ωB97M-V//r²SCAN+rVV10 gives the etch step (*O)2(*SiH)SiF + HF(g) → (*O)2SiF2 + *SiH2 (HF breaking the Si-Si dimer bond; O inserted in two of its back bonds) on mono-H-terminated Si(100)-(2×1) (one H bonded to each dimer atom) (1.18 nm² cell) (remark: not checked against measurements) an adsorption energy of the reactant in the initial state, negative when bound of -0.27 eV and a reaction energy referenced to the separated reactants of -2.02 eV.
HSE06-D3(BJ)//r²SCAN+rVV10 gives the reaction O-H* + HfI4 → O-HfI3* + HI (first ligand exchange) on low-cristobalite SiO₂(101) with 4.9 single silanol groups per square nanometre (1.63 nm² cell) (remark: not checked against measurements) a ΔE_ads before reaction (negative if bound) of -1.31 eV, a reaction energy ΔE, separated reactants → separated products of -0.51 eV, a ΔE_rxn from the separated reactants to the separated products, at the most favourable site found of -0.90 eV, an energy of reaction from isolated reactants to adsorbed products, before any product desorbs of -1.05 eV and a desorption energy of the gaseous product of 0.54 eV.